DFT results

* C (space group Fd-3m), (111) surface, 18.6 Å film, hydrogen-capped: GGA-PBEsol (remark: doubtful) computed minimum direct energy gap 4.358 eV [experimental value: bulk C (diamond, Fd-3m): smallest direct gap = 7.02 eV (single crystal, 295 K, type IIb, optical)]
* CdPbS$_2$(11$\bar{2}$0) (space group R$\bar{3}$m), 6.0 Å thick film: HSE06@PBE computed minimum direct energy gap 1.145 eV